[LAK on r²SCAN geometries] amorphous In-Ga-Zn-O (In:Ga:Zn = 1:2:1), Zn atom (neighbours O at 1.93, 1.93 and 2.08 Å; nearest metal Ga at 2.81 Å; 2.14 Å from the defect) at an O vacancy with one H 2.0 Å away (charge 0; as H on metal; the missing O was bonded to 2 Ga and 1 Zn; the metals nearest to the vacant site are Ga at 1.6 Å, Zn at 2.1 Å, Ga at 2.3 Å, Ga at 3.1 Å and Zn at 3.1 Å) (remark: not checked against measurements; a learned potential made the glass; the isotropic part lacks core polarization; this form is never the stable one in HSE06): Fermi contact term a_iso for ⁶⁷Zn = 216 MHz, ⁶⁷Zn HFC tensor principal value of least magnitude = 204 MHz, ⁶⁷Zn hyperfine tensor eigenvalue of second-largest magnitude = 208 MHz, largest-magnitude principal value of the ⁶⁷Zn hyperfine tensor = 237 MHz